We ran LAK on r2SCAN geometries on an O atom (bonded to 2 In, 1 Ga and 1 Zn; 2.60 Å from the defect) at interstitial H (charge -1; as H on metal; nearest metals Ga at 1.6 Å, In at 2.0 Å, Zn at 3.0 Å, Ga at 3.1 Å and In at 3.5 Å) in amorphous In-Ga-Zn-O (In:Ga:Zn = 2:3:1) (remark: such values missed their lab check; a learned potential made the glass; usually not the lowest form at this charge; includes a lasting rearrangement of the glass) and found that its quadrupole coupling C_Q of ¹⁷O is -2.90 MHz.

When the reaction CO* → C* + O* on Ir(111) precovered with 7.8 CO per nm² (1.03 nm² cell) is calculated with RPBE//rev-vdW-DF2 (remark: the layer rearranges into a higher form than its reference, and a lower one may exist), the activation barrier from the adsorbed reactant is 3.65 eV, the reverse activation barrier from the separately adsorbed products is 1.84 eV, the energy of the transition state relative to the gas-phase reactant is 2.69 eV and the energy of the transition state less that on the clean surface, both relative to the gas is 1.00 eV.

When the band of the bend of OH bonded to three La (mixed with the bend of OH bonded to Hf and two La; the 3rd highest in wavenumber of 4 such; 6 modes per cell) at the reacting site before the step O-H* + O-HfCl3* → (O)2HfCl2* + HCl (earlier: HfCl4 binds at O-H and loses Cl as HCl) on (0001)-oriented hexagonal La2O3 with a hydroxylated surface (OH coverage: 10.0 nm⁻²) (1.2 nm² per periodic cell) is calculated with r2SCAN+rVV10 (remark: such values missed their lab check in r2SCAN+rVV10; one of several forms of this termination), the harmonic wavenumber of the band's lowest mode is 435 cm-1, the harmonic wavenumber of the band's highest mode is 529 cm-1, the harmonic wavenumber (as seen by a field normal to the surface) is 517 cm-1 and the harmonic wavenumber (as seen by a field parallel to the surface) is 496 cm-1.

When an N atom (bonded to 4 Al of the surface) of reacted NF3 (split into N (on Al) and 3 × F (on Al)) on bare Al(111) (coverage 0.91 per nm²) is calculated with PBEsol ΔSCF on r2SCAN+rVV10 geometries (remark: not checked against measurements; other products may be lower), the core-level N 1s binding-energy shift (relative to N bonded to 3 F in gaseous NF3, after adding the adsorbate-free surface's work function) is -13.31 eV.